First-principles data

Formula  Space group  Method  Result
ordered Hf0.75Zr0.25N  Pm-3m  a learned potential, quasi-harmonic to first order, on a structure that the potential relaxed and DFT didn't  mean linear thermal expansion at 300 K by a learned potential 6.1 10⁻⁶/K; mean linear thermal expansion from 300 to 1000 K by a learned potential 7.2 10⁻⁶/K; mean Grüneisen parameter at 300 K by a learned potential 1.82; thermal pressure coefficient at 300 K by a learned potential 5.09 MPa/K; thermal expansion along a at 300 K by a learned potential 6.1 10⁻⁶/K; thermal expansion along b at 300 K by a learned potential 6.1 10⁻⁶/K
CrF4  C2/c  r2SCAN+U  shear modulus 14 GPa; Young's modulus 33 GPa